Calculated properties

α-cristobalite SiO2(101) at a hydroxyl coverage of 4.9 nm⁻² (one OH per silanol Si), reaction Mg-O-H* + AlMe3 → Mg-O-AlMe2* + CH4 (next cycle's ligand exchange; following O-H* + MgCp2 → O-Mg(C5H5)* + CpH and then O-Mg(C5H5)* + H2O → O-Mg(OH)* + CpH; the grafted Mg is bonded to two O and one OH of the surface), 1.63 nm² supercell by r2SCAN+rVV10 (remark: not checked against measurements; includes a rearrangement of the surface; other bonds change too; the reference surface relaxed to a lower form; the starting fragment isn't quite the equation's; the surface rearranged as it relaxed) => adsorption energy prior to reaction (negative values indicate binding) -1.56 eV